Simulation summary

DFT-r2SCAN run on low-density non-crystalline InGaZnO4 (mass density 5.53 g/cm³), O atom (bonded to 3 In; 2.68 Å from the defect) at an O vacancy holding one H (charge +1; as H on metal; the missing O was bonded to 3 In and 1 Ga; nearest metals Ga at 1.9 Å, In at 2.5 Å, In at 2.5 Å, In at 2.6 Å and Ga at 3.3 Å) (remark: not checked against measurements; a learned potential made the glass; without the cell's charged background, about 0.2 eV higher per unit of positive charge; with the core hole its sign may differ) finished: initial-state contribution to the O 1s binding energy shift from the average over O atoms in the defect-free film = -0.19 eV, O 1s binding energy shift in the initial-state approximation, relative to the same atom without the defect = 0.22 eV